Calculated properties

RuWNbTa (P4mm); DFT-PBEsol; (ρλ)_avg over directions 16.02 10⁻¹⁶ Ω m²; product of resistivity and electron mean free path in the ab plane 15.44 10⁻¹⁶ Ω m²; c-axis resistivity scaling figure of merit (ρ0λ) 17.34 10⁻¹⁶ Ω m²; Poisson's ratio (Voigt–Reuss–Hill average) 0.327; longitudinal sound velocity vl (polycrystalline) 5.238 km s⁻¹; isotropic aggregate VS 2.655 km s⁻¹
YZr3 (P-6m2); DFT-PBEsol; (ρλ)_avg over directions 16.25 10⁻¹⁶ Ω m²; product of resistivity and electron mean free path in the ab plane 15.55 10⁻¹⁶ Ω m²; c-axis resistivity scaling figure of merit (ρ0λ) 17.83 10⁻¹⁶ Ω m²; Poisson's ratio (Voigt–Reuss–Hill average) 0.289; longitudinal sound velocity vl (polycrystalline) 4.568 km s⁻¹; isotropic aggregate VS 2.489 km s⁻¹
SnPdTe2 (R-3m); DFT-PBEsol; (ρλ)_avg over directions 9.873 10⁻¹⁶ Ω m²; product of resistivity and electron mean free path in the ab plane 10.53 10⁻¹⁶ Ω m²; c-axis resistivity scaling figure of merit (ρ0λ) 8.781 10⁻¹⁶ Ω m²; Poisson's ratio (Voigt–Reuss–Hill average) 0.316; longitudinal sound velocity vl (polycrystalline) 3.790 km s⁻¹; isotropic aggregate VS 1.966 km s⁻¹
NbRhPtCu (I-4m2); DFT-PBEsol; (ρλ)_avg over directions 11.18 10⁻¹⁶ Ω m²; product of resistivity and electron mean free path in the ab plane 13.83 10⁻¹⁶ Ω m²; c-axis resistivity scaling figure of merit (ρ0λ) 8.078 10⁻¹⁶ Ω m²; Poisson's ratio (Voigt–Reuss–Hill average) 0.324; longitudinal sound velocity vl (polycrystalline) 5.390 km s⁻¹; isotropic aggregate VS 2.751 km s⁻¹
TiZnIn2 (P4/mmm); DFT-PBEsol; (ρλ)_avg over directions 16.40 10⁻¹⁶ Ω m²; product of resistivity and electron mean free path in the ab plane 16.46 10⁻¹⁶ Ω m²; c-axis resistivity scaling figure of merit (ρ0λ) 16.28 10⁻¹⁶ Ω m²; Poisson's ratio (Voigt–Reuss–Hill average) 0.253; longitudinal sound velocity vl (polycrystalline) 4.680 km s⁻¹; isotropic aggregate VS 2.692 km s⁻¹
PdV2N (R3m); DFT-PBEsol; (ρλ)_avg over directions 11.26 10⁻¹⁶ Ω m²; product of resistivity and electron mean free path in the ab plane 9.757 10⁻¹⁶ Ω m²; c-axis resistivity scaling figure of merit (ρ0λ) 16.26 10⁻¹⁶ Ω m²; Poisson's ratio (Voigt–Reuss–Hill average) 0.309; longitudinal sound velocity vl (polycrystalline) 6.776 km s⁻¹; isotropic aggregate VS 3.559 km s⁻¹
AgRuScY (P4mm); DFT-PBEsol; (ρλ)_avg over directions 12.46 10⁻¹⁶ Ω m²; product of resistivity and electron mean free path in the ab plane 15.50 10⁻¹⁶ Ω m²; c-axis resistivity scaling figure of merit (ρ0λ) 8.947 10⁻¹⁶ Ω m²; Poisson's ratio (Voigt–Reuss–Hill average) 0.322; longitudinal sound velocity vl (polycrystalline) 4.594 km s⁻¹; isotropic aggregate VS 2.352 km s⁻¹
ZnZrSc2 (P4/mmm); DFT-r2SCAN (remark: doubtful); (ρλ)_avg over directions 13.71 10⁻¹⁶ Ω m²
Hf2CAl (R3m); DFT-PBEsol; (ρλ)_avg over directions 21.22 10⁻¹⁶ Ω m²; product of resistivity and electron mean free path in the ab plane 14.86 10⁻¹⁶ Ω m²; c-axis resistivity scaling figure of merit (ρ0λ) 147.7 10⁻¹⁶ Ω m²; Poisson's ratio (Voigt–Reuss–Hill average) 0.203; longitudinal sound velocity vl (polycrystalline) 5.282 km s⁻¹; isotropic aggregate VS 3.225 km s⁻¹
PtVTi2 (P4/mmm); DFT-PBEsol; (ρλ)_avg over directions 8.448 10⁻¹⁶ Ω m²; product of resistivity and electron mean free path in the ab plane 7.287 10⁻¹⁶ Ω m²; c-axis resistivity scaling figure of merit (ρ0λ) 12.39 10⁻¹⁶ Ω m²; Poisson's ratio (Voigt–Reuss–Hill average) 0.334; longitudinal sound velocity vl (polycrystalline) 5.331 km s⁻¹; isotropic aggregate VS 2.659 km s⁻¹
ZnAgPdCa (R3m); DFT-PBEsol; (ρλ)_avg over directions 11.49 10⁻¹⁶ Ω m²; product of resistivity and electron mean free path in the ab plane 9.767 10⁻¹⁶ Ω m²; c-axis resistivity scaling figure of merit (ρ0λ) 17.75 10⁻¹⁶ Ω m²; Poisson's ratio (Voigt–Reuss–Hill average) 0.297; longitudinal sound velocity vl (polycrystalline) 3.671 km s⁻¹; isotropic aggregate VS 1.972 km s⁻¹
AgPt2Ta (I4/mmm); DFT-PBEsol; (ρλ)_avg over directions 20.03 10⁻¹⁶ Ω m²; product of resistivity and electron mean free path in the ab plane 20.95 10⁻¹⁶ Ω m²; c-axis resistivity scaling figure of merit (ρ0λ) 18.41 10⁻¹⁶ Ω m²; Poisson's ratio (Voigt–Reuss–Hill average) 0.332; longitudinal sound velocity vl (polycrystalline) 4.580 km s⁻¹; isotropic aggregate VS 2.296 km s⁻¹
PtAu2Zn (P4mm); DFT-PBEsol; (ρλ)_avg over directions 10.08 10⁻¹⁶ Ω m²; product of resistivity and electron mean free path in the ab plane 10.30 10⁻¹⁶ Ω m²; c-axis resistivity scaling figure of merit (ρ0λ) 9.664 10⁻¹⁶ Ω m²; Poisson's ratio (Voigt–Reuss–Hill average) 0.398; longitudinal sound velocity vl (polycrystalline) 3.664 km s⁻¹; isotropic aggregate VS 1.508 km s⁻¹
TiCu2Sb (P4/mmm); DFT-PBEsol; (ρλ)_avg over directions 13.34 10⁻¹⁶ Ω m²; product of resistivity and electron mean free path in the ab plane 11.40 10⁻¹⁶ Ω m²; c-axis resistivity scaling figure of merit (ρ0λ) 20.27 10⁻¹⁶ Ω m²; Poisson's ratio (Voigt–Reuss–Hill average) 0.292; longitudinal sound velocity vl (polycrystalline) 5.183 km s⁻¹; isotropic aggregate VS 2.809 km s⁻¹
IrRh2Zn (I4/mmm); DFT-PBEsol; (ρλ)_avg over directions 9.929 10⁻¹⁶ Ω m²; product of resistivity and electron mean free path in the ab plane 9.270 10⁻¹⁶ Ω m²; c-axis resistivity scaling figure of merit (ρ0λ) 11.58 10⁻¹⁶ Ω m²; Poisson's ratio (Voigt–Reuss–Hill average) 0.307; longitudinal sound velocity vl (polycrystalline) 5.462 km s⁻¹; isotropic aggregate VS 2.883 km s⁻¹
RuVGe (P-6m2); DFT-PBEsol; (ρλ)_avg over directions 8.726 10⁻¹⁶ Ω m²; product of resistivity and electron mean free path in the ab plane 11.47 10⁻¹⁶ Ω m²; c-axis resistivity scaling figure of merit (ρ0λ) 5.901 10⁻¹⁶ Ω m²; Poisson's ratio (Voigt–Reuss–Hill average) 0.357; longitudinal sound velocity vl (polycrystalline) 5.915 km s⁻¹; isotropic aggregate VS 2.790 km s⁻¹
Ti2GaP (R-3m); DFT-PBEsol; (ρλ)_avg over directions 19.58 10⁻¹⁶ Ω m²; product of resistivity and electron mean free path in the ab plane 19.82 10⁻¹⁶ Ω m²; c-axis resistivity scaling figure of merit (ρ0λ) 19.11 10⁻¹⁶ Ω m²; Poisson's ratio (Voigt–Reuss–Hill average) 0.339; longitudinal sound velocity vl (polycrystalline) 5.834 km s⁻¹; isotropic aggregate VS 2.877 km s⁻¹
InPt2Sc (P4/mmm); DFT-PBEsol; (ρλ)_avg over directions 12.86 10⁻¹⁶ Ω m²; product of resistivity and electron mean free path in the ab plane 8.954 10⁻¹⁶ Ω m²; c-axis resistivity scaling figure of merit (ρ0λ) 101.6 10⁻¹⁶ Ω m²; Poisson's ratio (Voigt–Reuss–Hill average) 0.359
Zr2MgGe (P4/mmm); DFT-PBEsol; (ρλ)_avg over directions 10.76 10⁻¹⁶ Ω m²; product of resistivity and electron mean free path in the ab plane 10.38 10⁻¹⁶ Ω m²; c-axis resistivity scaling figure of merit (ρ0λ) 11.63 10⁻¹⁶ Ω m²; Poisson's ratio (Voigt–Reuss–Hill average) 0.297; longitudinal sound velocity vl (polycrystalline) 5.155 km s⁻¹; isotropic aggregate VS 2.768 km s⁻¹
AuSrBaGe (R3m); DFT-PBEsol; (ρλ)_avg over directions 29.21 10⁻¹⁶ Ω m²; product of resistivity and electron mean free path in the ab plane 22.44 10⁻¹⁶ Ω m²; c-axis resistivity scaling figure of merit (ρ0λ) 73.69 10⁻¹⁶ Ω m²; Poisson's ratio (Voigt–Reuss–Hill average) 0.314
GaPtBa (P-6m2); DFT-PBEsol; (ρλ)_avg over directions 15.15 10⁻¹⁶ Ω m²; product of resistivity and electron mean free path in the ab plane 14.23 10⁻¹⁶ Ω m²; c-axis resistivity scaling figure of merit (ρ0λ) 17.38 10⁻¹⁶ Ω m²; Poisson's ratio (Voigt–Reuss–Hill average) 0.409; longitudinal sound velocity vl (polycrystalline) 2.986 km s⁻¹; isotropic aggregate VS 1.169 km s⁻¹
ZnCu2Ir (I4/mmm); DFT-PBEsol; (ρλ)_avg over directions 10.23 10⁻¹⁶ Ω m²; product of resistivity and electron mean free path in the ab plane 10.68 10⁻¹⁶ Ω m²; c-axis resistivity scaling figure of merit (ρ0λ) 9.441 10⁻¹⁶ Ω m²; Poisson's ratio (Voigt–Reuss–Hill average) 0.375; longitudinal sound velocity vl (polycrystalline) 4.611 km s⁻¹; isotropic aggregate VS 2.064 km s⁻¹
AlNb2Hf (P4/mmm); DFT-PBEsol; (ρλ)_avg over directions 10.42 10⁻¹⁶ Ω m²; product of resistivity and electron mean free path in the ab plane 11.10 10⁻¹⁶ Ω m²; c-axis resistivity scaling figure of merit (ρ0λ) 9.293 10⁻¹⁶ Ω m²; Poisson's ratio (Voigt–Reuss–Hill average) 0.312
AlTiAu2 (P4/mmm); DFT-r2SCAN; (ρλ)_avg over directions 10.21 10⁻¹⁶ Ω m²; product of resistivity and electron mean free path in the ab plane 9.348 10⁻¹⁶ Ω m²; c-axis resistivity scaling figure of merit (ρ0λ) 12.50 10⁻¹⁶ Ω m²